DFT results

compound; space group; case; theory; result
SrPd2Ge2; I4/mmm, tetragonal; 8 GPa; r²SCAN; average volume per atom 18.5 Å³ per atom
CoTi; P-3m1, trigonal; -; rVV10; magnetic moment per atom 0.68 μB/atom
PtCu4; R-3m, rhombohedral; +1.5% biaxial strain parallel to (0001); SevenNet-l3i5 (machine-learned potential); "elastic strain energy 5.583 meV per atom; mean in-plane stress (negative in compression) 4.447 GPa"
GeSi2; P-3m1, trigonal; -; LDA; average volume per atom 20.2 Å³ per atom